{"compound": "calcium palladium zinc silicide Ca2Pd3ZnSi4", "space_group": "P-4m2, No. 115", "method": "r2SCAN", "elastic constant (C11) [GPa]": 164, "elastic constant (C12) [GPa]": 56.2, "elastic constant (C13) [GPa]": 91.1, "elastic constant (C33) [GPa]": 167, "elastic constant (C44) [GPa]": 41.7, "elastic constant (C66) [GPa]": 27.4}
{"compound": "scandium telluride Sc5Te", "space_group": "Cm, No. 8", "method": "r2SCAN", "elastic constant (C11) [GPa]": 98.9, "elastic constant (C12) [GPa]": 34.7, "elastic constant (C13) [GPa]": 37.5, "elastic constant (C22) [GPa]": 105, "elastic constant (C23) [GPa]": 47.0, "elastic constant (C33) [GPa]": 89.0}
{"compound": "Ta3CoN", "space_group": "P-1", "method": "r2SCAN", "elastic constant (C44) [GPa]": 125, "elastic constant (C55) [GPa]": 87.4, "elastic constant (C66) [GPa]": 124, "elastic constant (C14) [GPa]": -5.5, "elastic constant (C15) [GPa]": 2.0, "elastic constant (C16) [GPa]": 39.4}
{"compound": "C13H9N3O2", "space_group": "P21", "method": "r²SCAN+rVV10", "elastic constant (C44) [GPa]": 7.1, "elastic constant (C55) [GPa]": 9.6, "elastic constant (C66) [GPa]": 6.0, "elastic constant (C15) [GPa]": 0.2, "elastic constant (C25) [GPa]": 1.4, "elastic constant (C35) [GPa]": 2.9}
{"compound": "zinc cobalt oxide ZnCo3O7", "space_group": "R-3, No. 148", "method": "r²SCAN+U", "elastic constant (C11) [GPa]": 323, "elastic constant (C12) [GPa]": 98.3, "elastic constant (C13) [GPa]": 63.1, "elastic constant (C33) [GPa]": 122, "elastic constant (C44) [GPa]": 14.5, "elastic constant (C14) [GPa]": -1.7}
{"compound": "sternbergite (AgFe2S3)", "space_group": "Cmce", "method": "r2SCAN", "elastic constant (C11) [GPa]": 86.7, "elastic constant (C12) [GPa]": 41.1, "elastic constant (C13) [GPa]": 29.1, "elastic constant (C22) [GPa]": 73.4, "elastic constant (C23) [GPa]": 23.5, "elastic constant (C33) [GPa]": 39.5}
{"compound": "Y6CS5", "space_group": "C2/m, No. 12", "method": "r2SCAN", "elastic constant (C44) [GPa]": 80.4, "elastic constant (C55) [GPa]": 81.7, "elastic constant (C66) [GPa]": 65.4, "elastic constant (C15) [GPa]": -23.0, "elastic constant (C25) [GPa]": 23.5, "elastic constant (C35) [GPa]": 1.0}
{"compound": "intermetallic Sc2ZrAl6", "space_group": "P6/mmm, No. 191", "method": "r2SCAN", "elastic constant (C11) [GPa]": 211, "elastic constant (C12) [GPa]": 57.5, "elastic constant (C13) [GPa]": 50.3, "elastic constant (C33) [GPa]": 157, "elastic constant (C44) [GPa]": 88.9}